Calculated properties

formula & system & functional & remark & E$_{TS}$ − E(separated reactants) [eV] & activation energy E$_a$ referenced to the adsorbed state [eV] & reaction energy from the separated reactants to the adsorbed products [eV] & ΔE$_{rxn}$ (separated reactants → separated products) [eV] \\
\hline
amorphous SiO$_2$ surface with an OH density of 4.1 nm⁻² & reaction [C2H3O2]* + MoO2Br2 → Br* + [C2H3O2]MoO2Br at a full inhibitor layer of acetic acid (bound by AcOH + OH* → C2H3O2* + H2O; 3.4 per nm²), less one molecule per cell,, A = 1.45 nm² per cell & HSE06-D3(BJ)//r2SCAN+rVV10 & not checked against measurements; one patch of a glass that a learned potential made; the slab has a lower form & 0.96 & 1.87 & -0.39 & 0.46 \\